First-principles data

| Compound | Symmetry | Case | Method | Remark | Result |
|---|---|---|---|---|---|
| Zn2SSe | Cm | neutral point defect V_Zn (site 1 of 6), 36-atom supercell | DFT (PBEsol) | doubtful | total spin magnetic moment of the cell 0.139 μB; largest on-site spin moment 0.022 μB |
| beta-TaNO | - | (001) surface plane, 10.3 Å thick film | HSE06@PBE | - | IP 7.7 eV |